- tetragonal Ga4MnRh5 (P4/mmm): DFT (r2SCAN) number of electrons in occupied 3d states per Mn atom 5.5, occupied Mn 3d band centre relative to E_F -2.83 eV, number of electrons in occupied 4d states per Rh atom 8.4, occupied Rh 4d band centre relative to E_F -3.03 eV, number of electrons in occupied 4s states per Ga atom 1.0, occupied Ga 4s band centre relative to E_F -8.10 eV
- rhombohedral AcPaPb2S6 (R3): r²SCAN+rVV10 number of electrons in occupied 6s states per Pb atom 1.9, band center ε_6s − E_VBM of occupied Pb states -6.34 eV, number of electrons in occupied 6p states per Pb atom 1.4, number of electrons in occupied 6d states per Ac atom 1.7, number of electrons in occupied 5f states per Ac atom 0.5, band center ε_5f − E_VBM of occupied Ac states -2.91 eV
- MnGaF5·2H2O (Imma): r²SCAN+U number of electrons in occupied 2p states per O atom 5.1, band center ε_2p − E_VBM of occupied O states -4.62 eV, number of electrons in occupied 1s states per H atom 0.3, band center ε_1s − E_VBM of occupied H states -7.68 eV, number of electrons in occupied 2p states per F atom 5.6, band center ε_2p − E_VBM of occupied F states -4.27 eV
- monoclinic AsBa6Bi2N (P21/c): r²SCAN+rVV10 number of electrons in occupied 4s states per As atom 1.8, band center ε_4s − E_VBM of occupied As states -8.72 eV, number of electrons in occupied 4p states per As atom 4.9, band center ε_4p − E_VBM of occupied As states -0.84 eV, number of electrons in occupied 2p states per N atom 4.8, band center ε_2p − E_VBM of occupied N states -0.95 eV
- orthorhombic GaNSc3 (Cmcm): DFT (r2SCAN) number of electrons in occupied 2p states per N atom 4.2, occupied N 2p band centre relative to E_F -4.10 eV
- tetragonal F2NiSn2Te2 (P-4m2): DFT (r2SCAN) number of electrons in occupied 3d states per Ni atom 8.9, occupied Ni 3d band centre relative to E_F -1.66 eV, number of electrons in occupied 5s states per Sn atom 1.9, occupied Sn 5s band centre relative to E_F -5.92 eV, number of electrons in occupied 5p states per Sn atom 1.3, occupied Sn 5p band centre relative to E_F -4.52 eV
- tetragonal AgCa2Rh5Si2 (P4/mbm): DFT (r2SCAN) number of electrons in occupied 4d states per Rh atom 8.6, occupied Rh 4d band centre relative to E_F -2.34 eV, number of electrons in occupied 4d states per Ag atom 9.8, occupied Ag 4d band centre relative to E_F -4.30 eV, number of electrons in occupied 3p states per Si atom 2.7, occupied Si 3p band centre relative to E_F -4.15 eV
- tetragonal Ca2Cu3PdSb4 (P-4m2): DFT (r2SCAN) number of electrons in occupied 4d states per Pd atom 9.5, occupied Pd 4d band centre relative to E_F -3.14 eV, number of electrons in occupied 3d states per Cu atom 9.8, occupied Cu 3d band centre relative to E_F -3.35 eV, number of electrons in occupied 5s states per Sb atom 1.7, occupied Sb 5s band centre relative to E_F -9.70 eV
- tetragonal BaO4Re (I41/a): DFT (r2SCAN) number of electrons in occupied 5p states per Ba atom 5.9, band center ε_5p − E_VBM of occupied Ba states -12.95 eV, number of electrons in occupied 5d states per Re atom 4.1, band center ε_5d − E_VBM of occupied Re states -6.72 eV, number of electrons in occupied 2p states per O atom 4.8, band center ε_2p − E_VBM of occupied O states -5.14 eV
- tetragonal AuBr2ClRb (I4/mmm): r²SCAN+rVV10 number of electrons in occupied 3p states per Cl atom 5.6, band center ε_3p − E_VBM of occupied Cl states -2.81 eV
- tetragonal Al3RhSc4 (P4/mmm): DFT (r2SCAN) number of electrons in occupied 3d states per Sc atom 1.9, occupied Sc 3d band centre relative to E_F -2.04 eV, number of electrons in occupied 4d states per Rh atom 8.4, occupied Rh 4d band centre relative to E_F -2.86 eV, number of electrons in occupied 3p states per Al atom 2.4, occupied Al 3p band centre relative to E_F -2.65 eV
- monoclinic bismuth orthovanadate (C2): DFT (r2SCAN) number of electrons in occupied 2p states per O atom 4.8, band center ε_2p − E_VBM of occupied O states -2.01 eV